1. BaCaTi2O6 (P4/mmm): LAK (remark: doubtful) hole effective mass (harmonic mean over directions) 1.228 mₑ
2. trigonal ordered Mg<sub>0.25</sub>Zn<sub>0.75</sub>O (P3m1), under biaxial strain of +2.4% in the (0001) plane: PBEsol hole effective mass (harmonic mean over directions) 0.807 mₑ, strain energy E<sub>s</sub> 8.384 meV per atom, half-trace of the in-plane stress tensor (compression negative) 4.588 GPa
3. Zn3InGaO6 (R3m), +2.4% biaxial strain in the (0001) plane: PBEsol (remark: doubtful: the differences between the cells may be largely numerical noise or rounding) hole effective mass (harmonic mean over directions) 0.927 mₑ
4. 6H-SiC (P63mc), +0.5% uniaxial strain along [11-20]: WC hole effective mass (harmonic mean over directions) 0.629 mₑ [lab value: unstrained SiC (6H, P63mc): hole mass 1 m_e]
5. tetragonal PSN (Pb<sub>2</sub>ScNbO<sub>6</sub>) (P4/mmm): PBE (remark: doubtful) hole effective mass (harmonic mean over directions) 0.479 mₑ
6. monoclinic AlGaInN<sub>3</sub> (Cm), under biaxial strain of -2.4% in the (010) plane: PBE hole effective mass (harmonic mean over directions) 0.553 mₑ, strain energy E<sub>s</sub> 14.95 meV per atom, half-trace of the in-plane stress tensor (compression negative) -7.705 GPa
7. monoclinic Li<sub>2</sub>AgNaH<sub>8</sub>N<sub>4</sub> (C2), +2.4% uniaxial strain parallel to [001]: vdW-DF2 hole effective mass (harmonic mean over directions) 1.732 mₑ
8. Cs2PbGeI6 (Fm-3m), +3% biaxial strain in the (001) plane: vdW-DF-cx hole effective mass (harmonic mean over directions) 0.087 mₑ
9. AlNO4 (P3221): PBE (remark: doubtful) hole effective mass (harmonic mean over directions) 5.728 mₑ
10. monoclinic ordered In<sub>0.5</sub>Ga<sub>0.375</sub>Al<sub>0.125</sub>N (Pm), shear strain of +3% between the [001] and [010] directions: PBE hole effective mass (harmonic mean over directions) 0.196 mₑ, strain energy E<sub>s</sub> 2.355 meV per atom, shear component of the stress tensor 1.839 GPa
11. cubic perovskite calcium titanium trioxide: revPBE (remark: doubtful) hole effective mass (harmonic mean over directions) 1.214 mₑ
12. Na5InSe2S2 (P21), -0.5% uniaxial strain along [001]: PBEsol hole effective mass (harmonic mean over directions) 0.553 mₑ, strain energy E<sub>s</sub> 0.041 meV per atom, tension-positive uniaxial stress -0.107 GPa
13. monoclinic CaMgCl<sub>4</sub> (P2/m): PBE+D3(BJ) hole effective mass (harmonic mean over directions) 1.293 mₑ, arithmetic mean of the Voigt and Reuss shear moduli 11.30 GPa, polycrystalline Young's modulus (Hill) 28.67 GPa, Hill-averaged Poisson ratio 0.268
14. monoclinic NbTaO<sub>5</sub> (Pm), +3% uniaxial strain parallel to [001]: vdW-DF-cx hole effective mass (harmonic mean over directions) 1.908 mₑ
15. trigonal ZrSiC<sub>2</sub> (P3m1), under biaxial strain of -0.8% in the (0001) plane: LDA hole effective mass (harmonic mean over directions) 1.047 mₑ
16. monoclinic LuY<sub>3</sub>Si<sub>6</sub>N<sub>8</sub>O<sub>6</sub> (Cm): PBE hole effective mass (harmonic mean over directions) 1.531 mₑ
17. rhombohedral ordered In<sub>0.5</sub>Ga<sub>0.5</sub>Se (R3m): r²SCAN+D3(BJ)-ATM hole effective mass (harmonic mean over directions) 0.263 mₑ
18. cubic lead(II) titanate (Pm-3m): PBE hole effective mass (harmonic mean over directions) 0.449 mₑ
19. cubic boron monoarsenide, shear strain of +1.12% between the [110] and [001] directions: LDA hole effective mass (harmonic mean over directions) 0.234 mₑ, strain energy E<sub>s</sub> 0.813 meV per atom, shear component of the stress tensor 1.730 GPa
20. monoclinic ordered NaBiS<sub>1.5</sub>Te<sub>0.5</sub> (Cm), +1.6% uniaxial strain parallel to [100]: GLLB-SC hole effective mass (harmonic mean over directions) 0.794 mₑ
21. Ga2Al2P3As (Amm2), +5.4% shear strain between [001] and [010]: SCAN hole effective mass (harmonic mean over directions) 0.290 mₑ, strain energy E<sub>s</sub> 12.77 meV per atom, shear component of the stress tensor 3.573 GPa
22. InAlN2 (R3m), -1.6% uniaxial strain along [0001]: revTPSS hole effective mass (harmonic mean over directions) 0.277 mₑ, strain energy E<sub>s</sub> 3.465 meV per atom, tension-positive uniaxial stress -4.738 GPa
23. rhombohedral ordered Sc<sub>0.5</sub>Al<sub>0.5</sub>N (R3m), under biaxial strain of +1.5% in the (10-10) plane: PW91 (remark: doubtful) hole effective mass (harmonic mean over directions) 2.180 mₑ
24. Ti3Pt3Ge2Si (I-4m2): PBE hole effective mass (harmonic mean over directions) 0.682 mₑ